Simulation summary

formula & system & theory & remark & result \\
\hline
SiOCN (amorphous, 11 at% H, model formula Si₄₀O₄₀N₁₈C₁₀H₁₄) & reaction Si-C + H2 → Si-H + H-C of one molecule with one Si-C bond, at one 1.98 Å bond picked for a low transition state, with the attacked Si bonded to 2 O, 1 N and 1 C, and the leaving C to 2 H and 2 Si at angles of 97°, 109° and 140° to the bond, with the molecule beside it, before it reacts & r²SCAN+rVV10 & the glass is a bond-switching model & Bader charge of the attacked Si 3.04 e; Bader charge of the leaving C -1.33 e; Bader charge of the molecule's attacking H 0.03 e; Bader charge of the transferred H -0.02 e \\
surface-bound CH₃C(CH₂)NH on silicon-terminated NiSi₂(111) & - & rev-vdW-DF2 & - & shortest bond from adsorbate C to surface Si 2.09 Å; shortest bond from adsorbate N to surface Si 1.86 Å; longest C-C bond length within the adsorbate 1.49 Å; C-N bond length within the adsorbate 1.34 Å \\